Calculated properties

* zinc-blende GaP (space group F-43m), interstitial O, neutral, 1e20 defects/cm³, 300 K, relaxation-time approximation: HSE06 (partly with r2SCAN force constants) + T-matrix and Boltzmann transport (remark: the same calculation in r2SCAN missed its lab check; rough, as an atom is too loosely held to be harmonic) frequency at which the cumulative κ_L reaches 50% of its total 1.9 THz, MFP at the 50% point of the phonon thermal conductivity accumulation function 460 nm
* 3C-SiC (space group F-43m), O on C's site, charge +2, no free-carrier scattering, 1e20 defects/cm³, 300 K, relaxation-time approximation: HSE06 (partly with r2SCAN force constants) + T-matrix and Boltzmann transport (remark: the same calculation in r2SCAN missed its lab check on dopants that give free carriers; the defect's scattering is probably a little low; may not be converged in the phonon mesh) frequency at which the cumulative κ_L reaches 50% of its total 3.4 THz, MFP at the 50% point of the phonon thermal conductivity accumulation function 1100 nm
* bixbyite In2O3 (space group Ia-3), Ca on In's site, C2-symmetric In site, charge -1, no free-carrier scattering, 1e20 defects/cm³, 300 K, relaxation-time approximation: PBEsol (partly with r2SCAN force constants) + T-matrix and Boltzmann transport (remark: the same calculation in r2SCAN missed its lab check on dopants that give free carriers; the defect's scattering is probably a little low) frequency at which the cumulative κ_L reaches 50% of its total 1.5 THz, MFP at the 50% point of the phonon thermal conductivity accumulation function 120 nm
* magnesium monoxide, zinc-on-magnesium substitution (Zn_Mg), neutral, 1e20 defects/cm³, 300 K, relaxation-time approximation: PBEsol (partly with r2SCAN force constants) + T-matrix and Boltzmann transport (remark: the same calculation in r2SCAN missed its lab check) frequency at which the cumulative κ_L reaches 50% of its total 6.7 THz, MFP at the 50% point of the phonon thermal conductivity accumulation function 27 nm
* indium monoarsenide, calcium-on-indium substitution (Ca_In), charge -1, no free-carrier scattering, 1e20 defects/cm³, 300 K, relaxation-time approximation: r2SCAN + T-matrix and Boltzmann transport (remark: this method missed its lab check on dopants that give free carriers; the defect's scattering is probably a little low; the host's gap nearly or wholly closes in this functional) frequency at which the cumulative κ_L reaches 50% of its total 0.86 THz, MFP at the 50% point of the phonon thermal conductivity accumulation function 230 nm
* zinc blende boron monophosphide (space group F4̄3m), arsenic-on-boron substitution (As_B), charge +1, 1 unpaired electron, no free-carrier scattering, 1e20 defects/cm³, 300 K, relaxation-time approximation: r2SCAN + T-matrix and Boltzmann transport (remark: this method missed its lab check on dopants that give free carriers; leaves out scattering by the defect's spin or reorientation) frequency at which the cumulative κ_L reaches 50% of its total 4.6 THz, MFP at the 50% point of the phonon thermal conductivity accumulation function 150 nm
* gallium monoarsenide, silicon-on-arsenic substitution (Si_As), charge -1, no free-carrier scattering, 1e20 defects/cm³, 300 K, relaxation-time approximation: HSE06 (partly with r2SCAN force constants) + T-matrix and Boltzmann transport (remark: the same calculation in r2SCAN missed its lab check on dopants that give free carriers; the defect's scattering is probably a little low) frequency at which the cumulative κ_L reaches 50% of its total 1.7 THz, MFP at the 50% point of the phonon thermal conductivity accumulation function 250 nm
* rutile GeO2 (space group P42/mnm), Si on Ge's site, neutral, 1e20 defects/cm³, 300 K, relaxation-time approximation: r2SCAN + T-matrix and Boltzmann transport (remark: this method missed its lab check) frequency at which the cumulative κ_L reaches 50% of its total 3.9 THz, MFP at the 50% point of the phonon thermal conductivity accumulation function 75 nm